Simulation summary

Compound & Space group & System & Functional & Remark & Result \\
\hline
LaGe & Cmcm & (150) surface plane & r²SCAN & - & γ$_{surf}$ 0.9 J/m^2 \\
AuAlS2 & P63/mmc & - & HSE06 & - & calculated E$_g$ (direct) 2.69 eV \\
In$_{15}$MoTe$_8$S$_{16}$ & Cm & - & HSEsol & - & atomic volume 31 Å^3/atom \\
Mn2FeReO6 & P21/c & - & r²SCAN & - & bulk modulus K 184 GPa \\
zinc blende GaBi & - & (110) surface plane & r2SCAN+rVV10 & - & γ$_{surf}$ 0.5 J/m^2 \\
K3NO4 & Pnma & - & the study of doping limits (r2SCAN, against HSE06's band edges) & - & n-type doping limit below the conduction band minimum 2.36 eV \\
Ca$_3$Bi$_2$Se$_6$ & R$\bar{3}$m & - & r2SCAN+rVV10 & - & hydrogenic acceptor ionization energy E$_A$ 23.6 meV; effective acceptor Bohr radius a$_A$ 13.4 Å; shallow-donor binding energy in the hydrogenic effective-mass approximation 10.5 meV; donor Bohr radius 29.7 Å; effective static dielectric constant seen by a point charge 23.5 \\
WBe8Ge7As16 & I-4 & - & r²SCAN & the magnetic order is undecided & maximum on-site magnetic moment 1.08 μB; μ_0M_s 0.04 T; energy gain of the FM state over the most stable alternative spin configuration -6 meV per magnetic atom \\
HfGeSe3 & Pnma & - & r2SCAN+rVV10 & - & atomic volume 26 Å^3/atom \\
Ba$_{24}$ZnV$_7$O$_{40}$ & I$\bar{4}$m2 & - & r2SCAN+U & the magnetic order is undecided & maximum on-site magnetic moment 0.71 μB; μ_0M_s 0.01 T; energy gain of the FM state over the most stable alternative spin configuration 0.0 meV per magnetic atom \\
alpha-ZnMoO$_4$ & - & interstitial nickel atom & the study of a defect (r2SCAN, against HSE06's band edges) & - & formation energy of the defect with the Fermi level at mid-gap, under growth conditions that favour it 0.58 eV; ΔE$_f$ of the interstitial (E$_F$ at mid-gap, μ of the pure element) 0.32 eV \\
Ti47ReIn16 & Cm & - & r²SCAN & - & formation energy from the elements -0.2 eV atom⁻¹ \\